When LiCu3Ti2O6 (P63/mcm) is calculated with r2SCAN+U, the mass density is 4.83 g cm⁻³ and the E_compound − E_competing phases is -11 meV/atom.

When Zn2SiO4-III (Pnma) is calculated with DFT-HSE06, the calculated E_gap is 4.71 eV. When Zn2SiO4 (willemite, R-3) is measured, the band gap is 5.4 eV.

We ran DFT-r2SCAN on Sn₇Ti₆O₂₆ (P2₁/c, no. 14) and found that its shear modulus μ is 94 GPa and its E is 245 GPa.

We ran DFT-r2SCAN on the BeIr (101̄2) surface (P6̄m2, no. 187) and found that its E_surf is 2.66 J/m².

When PrNa₂IO₆ (P2₁/c, no. 14) is calculated with DFT-r2SCAN, the enthalpy of formation is -1.80 eV/atom.

We ran r2SCAN+rVV10 on Ag3Ru4Te8SBr (Pmn21) and found that its atomic volume is 22.5 Å3/atom.

When ReMoV₂ (Fm3̄m, no. 225) (spin-orbit: if heavy) is calculated with the Boltzmann equation for a metal (r2SCAN, scaled by Ziman's formula, with PBEsol's spin-orbit correction), the Ziman resistivity ρe-ph at T = 77 K (r²SCAN plus SOC correction, if any) is 0.50 uOhm cm.

When Rb2Pd (Fm-3m) is calculated with DFT-r2SCAN, the mass density is 3.47 g cm⁻³, the E_compound − E_competing phases is 123 meV/atom and the cohesive energy Ec is 1.75 eV/atom.

We ran r2SCAN+rVV10 on InKP (C2/m, no. 12) and found that its mass density is 3.58 g cm⁻³, its E_compound − E_competing phases is -56 meV/atom and its cohesive energy Ec is 2.89 eV/atom.

When ReW₃C₄ (P6̄m2, no. 187) is calculated with Meep, on r2SCAN, the WGP extinction ratio at 365 nm is 49.4 dB and the 365 nm transmittance as a wire-grid polarizer is 59 %.

When Bi2Sb (P-3m1) is calculated with G₀W₀@r2SCAN, the τe at 2 eV (G₀W₀) is 7.6 fs, the inelastic mean free path of electrons at 2 eV from one-shot GW is 12.9 nm, the inelastic mean free path of electrons at 5 eV from one-shot GW is 2.6 nm, the G0W0 quasiparticle lifetime of holes 2 eV below the Fermi level is 6.7 fs and the hole IMFP at 2 eV (G0W0) is 7.4 nm.

When the ClF₈P (111) surface (Pcca, no. 54) is calculated with r2SCAN+rVV10, the E_surf is 0.18 J/m².

When the AuSi₂P₃ (111̄) surface (Cc, no. 9) is calculated with r2SCAN+rVV10, the E_surf is 0.86 J/m².

When InCs₃Sb₂ (Pnma, no. 62) is calculated with DFT-HSE06, the calculated E_gap is 1.42 eV.

We ran r2SCAN+rVV10 on NaK₂SbSe₂S₂ (Fmm2, no. 42) (remark: without LO-TO splitting) and found that its highest Γ-point phonon frequency is 357 1/cm.

When the Ni₆La₆P₁₇ (110) surface (I4̄3m, no. 217) (non-spin-polarized) is calculated with DFT-r2SCAN, the E_surf is 1.21 J/m².